Simulation summary

crystal  case  theory  remark  reaction energy (from the separated reactants to the adsorbed products) [eV]
methylated a-SiO2 (SiOCH model) with 2.8 Si-CH3 and 1.4 OH per nm²  reaction O-H* + Ru(tmm)(CO)3 → O-Ru(CO)3(tmm·H)* (Ru(tmm)(CO)3 = tricarbonyl(trimethylenemethane)ruthenium), 1.45 nm² supercell  r2SCAN+rVV10  not checked against measurements; one patch of a glass that a learned potential made; the slab may have a lower form  -0.82